Calculated properties

| compound | space group | functional | 450 nm reflectance [%] | 550 nm reflectance [%] | 633 nm reflectance [%] | 650 nm reflectance [%] |
|---|---|---|---|---|---|---|
| AlIr2YLa | Imm2 | DFT (r2SCAN) | 44 | 42 | 49 | 51 |
| TiCu6GeSe8 | F-43m | DFT (r2SCAN) | 42 | 35 | 28 | 27 |
| CoU | I213 | DFT (r2SCAN) | 63 | 63 | 64 | 64 |
| Al6Ni5 | Immm | DFT (r2SCAN) | 40 | 40 | 44 | 47 |
| Au3Y2Ca2 | R-3m | DFT (r2SCAN) | 38 | 63 | 70 | 71 |
| Sn2In3RhY3 | P-62m | DFT (r2SCAN) | 47 | 52 | 50 | 51 |
| InNi9Sb2 | P4/mmm | DFT (r2SCAN) | 49 | 62 | 68 | 69 |
| YbNiGe2 | Immm | DFT (r2SCAN) | 45 | 48 | 51 | 52 |